Computed values

formula	system	functional	remark	shortest pseudocubic lattice parameter [Å]	median of the three pseudocubic lattice parameters [Å]	max(a_pc, b_pc, c_pc) [Å]
monoclinic (P21/c) Hf0.5Zr0.5O2 with Y on 6.25% of the cation sites, Sc on 6.25% of the cation sites and compensating vacancies on 3.12% of the O sites	stress-free, one quasi-random Hf14Zr14Y2Sc2O62 cell	r2SCAN	not checked against measurements	5.179	5.195	5.337
Ge-doped antipolar orthorhombic Pbca Hf0.5Zr0.5O2 with 6.25% of the cation sites occupied by Ge	-1% biaxial strain relative to the polar phase's (111) plane, lowest-energy orientation for this phase, one Hf15Zr15Ge2O64 SQS cell	r2SCAN	not checked against measurements	5.009	5.049	5.234